DFT results

Q: What does PBEsol give for cubic V7Pt (space group No. 229)?
A: The lowest optical phonon at the zone centre (negative if imaginary) is 156.8 cm⁻¹, the electron-phonon coupling constant λ is 0.294 and the electrons' mean free path at 300 K is 7.292 nm.

Task: estimate the PBEsol result for Pb3SSe2 (space group P-3m1).
Answer: formation energy -0.55 eV/atom

Q: What does r2SCAN give for rhombohedral ordered In0.2Al0.8N (space group No. 166) (at 4 GPa)?
A: The lowest optical phonon at the zone centre (negative if imaginary) is 125.6 cm⁻¹, the mean lattice thermal conductivity at 300 K is 21.62 W/(m K), the lattice thermal conductivity across the c axis at 300 K is 25.44 W/(m K), the lattice thermal conductivity along the c axis at 300 K is 13.98 W/(m K) and the mean lattice thermal conductivity at 300 K with a single isotope of each element is 21.65 W/(m K).

Q: What does GFN1-xTB (tight binding) give for InAl4NAs4 (space group R3m)?
A: The lowest optical phonon at the zone centre (negative if imaginary) is -26.83 cm⁻¹.

Q: What does r2SCAN-L give for orthorhombic Li2SrSnTe2Se2 (space group No. 42)?
A: The mean electron effective mass is 0.42 m_e.

Task: estimate the HSE06 result for monoclinic Pb2Zn2SeSTe2 (space group No. 6) (on the lattice of Pb2Sn2SeSTe2) (remark: doubtful: a control may not isolate what it is meant to, or may not be quite as described; without LO-TO splitting).
Answer: highest zone-center phonon frequency 314 cm-1

Task: estimate the PET-OMat-S+D3(BJ) (machine-learned potential) result for ZrSn2S3Se3 (space group P3m1) (-1% biaxial strain in the (0001) plane).
Answer: energy relative to the unstrained cell 2.157 meV/atom and mean in-plane stress, positive in tension -1.487 GPa

Q: What does HSE06 give for monoclinic CoGe2 (space group No. 12) (remark: doubtful: it includes the strain energy of another functional's geometry)?
A: The formation energy is 0.10 eV/atom.

Task: estimate the PET-OMAD-S (machine-learned potential) result for monoclinic ZnCdC2N4 (space group No. 10).
Answer: energy of mixing from CdCN2 and ZnCN2 in the R-3m structure 13.50 meV/atom

Q: What does optB88-vdW give for rhombohedral CsNa2InCl6 (space group No. 146) (remark: doubtful)?
A: The hole mass (harmonic mean over directions) is 3.738 m_e.

Task: estimate the PBEsol result for tetragonal Al6P5As (space group No. 115) (+0.8% uniaxial strain along [001]).
Answer: volume 20.9 Å³/atom

Task: estimate the PBEsol result for tetragonal Ti5Pt3 (space group No. 123).
Answer: volume 15.5 Å³/atom